Calculated properties

At the HSE06 level, a Mg_Li center in Li4GeO4 in Cmcm (8e site (0.16, 0, 0)) shows a charge-state transition level (+1/−1) referenced to the VBM of 5.64 eV and a charge-state transition level (+1/−1) under the CBM of 0.56 eV.